formula & space group & method & formation energy [eV per atom] \\
\hline
hexagonal NaCu$_5$S$_3$ & P6$_3$22 & r2SCAN & -0.4 \\
NaDyTi2O6 & R3 & r2SCAN & -3.3 \\
monoclinic sodium aurate (NaAuO$_2$) & C2/m & HSE06 & -0.7 \\
Ba2Cu3Ag & P-6m2 & r2SCAN & 0.0 \\